Simulation summary

## CaCu2GeS4 [I-42m], Cl substituting for S, 1 in 16
DFT-PBEsol results
substitution energy: 0.48 eV

## orthorhombic copper metagermanate [#51], Pb replacing Ge, 1 in 8
DFT (LDA) results
remark: not the ground state; doubtful: it includes the strain energy of another functional's geometry
substitution energy: 3.06 eV

## Rh4TiCa2As3 [#115], Pb replacing As (4-fold site), 1 in 9
rev-vdW-DF2 results
remark: doubtful: it includes the strain energy of another functional's geometry
substitution energy: 1.95 eV

## Al2Ru [#139], Rh replacing Al, 1 in 18
WC results
remark: doubtful: it includes the strain energy of another functional's geometry
substitution energy: 0.55 eV

## tausonite (strontium titanium oxide), Ir replacing Ti, 1 in 8
vdW-DF-cx results
remark: doubtful: it includes the strain energy of another functional's geometry
substitution energy: 7.99 eV

## scheelite-type SrMoO4 [I41/a], Ta substituting for Mo, 1 in 4
WC results
remark: doubtful: it includes the strain energy of another functional's geometry
substitution energy: 0.17 eV

## In2AsSb [Pm], Sn substituting for Sb (site 3 of 3), 1 in 6
SevenNet-0 (machine-learned potential) results
substitution energy: 0.41 eV

## Zr6NO [#155], C replacing O, 1 in 4
DFT (LDA) results
remark: doubtful: it includes the strain energy of another functional's geometry
substitution energy: 4.82 eV